Within DD-PBE0 on HSE06 geometries, a Cu substitutional on In (Cu(In)) in bixbyite In2O3 (charge +1, spin 3/2, on the In site with 6 O at a mean 2.18 Å, about C1 symmetry, nucleus: Cu with 6 O at 1.99 to 2.08 Å, part of the defect and with the most spin) (remark: transition-metal guests' couplings missed their lab check; the ground state is unsure; much of the isotropic part may be the PAW potential's error; the orbital term is left out, and may be large) is found to have an isotropic ⁶³Cu hyperfine coupling a of -212 MHz.